r2SCANh predicts that monoclinic ScOF has a total magnetic moment per atom of 0.0 μ_B/atom. r2SCAN+rVV10 gives Mo$_{2}$KN$_{2}$F$_{5}$ (I4/mmm) a largest local moment of 0.40 μB and a magnetization of 0.00 T.